formula & space group & system & theory & result \\
\hline
Li2H2SeO5 & P21 & -2.4% uniaxial strain parallel to [001] & PBE & calculated bandgap energy 4.1 eV \\
CsLuSn2O6 & I-42m & - & HSE06@PBE & calculated minimum vertical band gap 2.414 eV \\
PbGeSSe & R3m & - & vdW-DF-cx & G_VRH 34.50 GPa; E_Hill 86.25 GPa; C11 102.9 GPa; C12 26.81 GPa; C13 43.36 GPa \\
ordered In0.5Al0.5N & I41/amd & at a pressure of 9 GPa & PET-OMat-S (machine-learned potential) & volume per atom 10 Å^3/atom \\